First-principles data

Task: estimate the HSE result for neutral Na on the Sn site (NaSn) (site 1 of 2) in NaLiSn$_{2}$Br$_{6}$ [R3] (30-atom cell).
Answer: computed largest energy gap near the Fermi level 2.624 eV and computed HOMO-LUMO energy gap ΔE$_{HL}$ 0.000 eV

Task: estimate the GGA-PBEsol result for a (110) slab of ZnInSn [F-43m] (4.6 Å film).
Answer: surface energy γ 0.56 J m-2

Q: What does r²SCAN give for a neutral Pt-on-Br antisite (PtBr) in Br2Cl2Cs2Pt [Pmm2] (simulation box of 28 atoms)?
A: The total magnetic moment per cell is 1 μ_B and the largest local spin magnetic moment μ$_{spin}$ is 0.615 μ_B.

Q: What does GGA-PBEsol give for the (110) surface of Ag7Cu3 [P4/mmm] (4.0 Å film)?
A: The surface energy γ is 1.25 J m-2.

Q: What does GGA-PBEsol give for a (110) slab of YPdAuIn [F-43m] (7.2 Å film)?
A: The work function is 3.80 eV.

Task: estimate the PBEsol+D3 result for a neutral In vacancy defect (VIn) in InGa$_{3}$S$_{4}$ [R3m] (32-atom cell) (remark: doubtful: the moment doesn't fit the electron count, so bands are partly filled on this k-mesh).
Answer: total magnetic moment per cell 0.778 μ_B and largest local spin magnetic moment μ$_{spin}$ 0.260 μ_B

Q: What does GAM give for a (110) slab of CaIrO$_{3}$ (calcium iridate) [Cmcm] (12.1 Å film) (remark: doubtful: it includes the strain energy of another functional's geometry)?
A: The surface energy γ is 1.27 J m-2.

Q: What does LAK give for Ge on the Bi site (GeBi) in FrRb$_{2}$Au$_{3}$Bi$_{2}$ [R-3m] (1 in 8) (remark: doubtful: the moment doesn't fit the electron count, so bands are partly filled on this k-mesh)?
A: The total magnetic moment per cell is 0.750 μ_B and the largest local spin magnetic moment μ$_{spin}$ is 0.115 μ_B.

Q: What does GGA-PBEsol give for Pb on the Sn site (PbSn) in CaLaPt$_{4}$Sn$_{2}$ [P-6m2] (1 in 8)?
A: The energy of substitution is 0.89 eV.

Task: estimate the r²SCAN result for a (110) slab of MoCu$_{4}$ [I4/mmm] (5.4 Å film).
Answer: work function 4.47 eV

Q: What does HISS+SOC give for the (100) surface of Mg2ZnSSe2 [Cmc21] (6.2 Å film)?
A: The electron affinity is 2.81 eV.

Task: estimate the MACE-MPA-0 (machine-learned potential) result for O substituting for N in epsilon-Ti2N [P42/mnm] (1 in 8).
Answer: energy of substitution -1.59 eV